## Bi₂ZnO₆ (P3̄1m, No. 162)
DFT (PBEsol) results
lowest optical phonon frequency at Γ (imaginary shown as negative): 38.20 cm^-1

## Ti3Ir2In3 (P-62m)
DFT (PBEsol) results
lowest optical phonon frequency at Γ (imaginary shown as negative): 77.15 cm^-1

## IrZrScMg (F4̄3m, No. 216)
DFT (PBEsol) results
lowest optical phonon frequency at Γ (imaginary shown as negative): 94.96 cm^-1

## Ga₂MnMg₆ (P6̄2m, No. 189)
SevenNet-0 (machine-learned potential) results
remark: not the ground state
lowest optical phonon frequency at Γ (imaginary shown as negative): 48.75 cm^-1

## AgLaSrSTe₂ (Cmcm, No. 63)
DFT (PBEsol) results
lowest optical phonon frequency at Γ (imaginary shown as negative): 48.33 cm^-1

## BiKSSe (R3m, No. 160)
PET-OMAD-S+D3(BJ) (machine-learned potential) results
lowest optical phonon frequency at Γ (imaginary shown as negative): 79.33 cm^-1

## Zn₃Pd₂Sc₃ (P6̄2m, No. 189)
DFT (PBEsol) results
lowest optical phonon frequency at Γ (imaginary shown as negative): 52.54 cm^-1

## ordered Mg₀.₂Cd₀.₈Te (R3m, No. 160)
MACE-MPA-0+D3(BJ) (machine-learned potential) results
lowest optical phonon frequency at Γ (imaginary shown as negative): 18.22 cm^-1